CaPd7 in Fm-3m; SG4; formation enthalpy -0.23 eV per atom
Ti4CoNi7 in P2/m; DFT (PBEsol); formation enthalpy -0.38 eV per atom
KBaAgVSe4 in I-4; DFT (r2SCAN); formation enthalpy -1.17 eV per atom
MnRe3Ga4Si4 in I4mm; SOGGA11; formation enthalpy -0.20 eV per atom
AgInSn in Ima2; DFT (PBEsol); formation enthalpy -0.05 eV per atom
TaNb2P3 in I4_1md; mBEEF; formation enthalpy -0.95 eV per atom
BeCd5Se2Te4 in P3m1; DFT (r2SCAN); formation enthalpy -0.56 eV per atom
LaAg3AuIn in R3m; r2SCAN+D3(BJ) (remark: doubtful: it includes the strain energy of another functional's geometry); formation enthalpy -0.37 eV per atom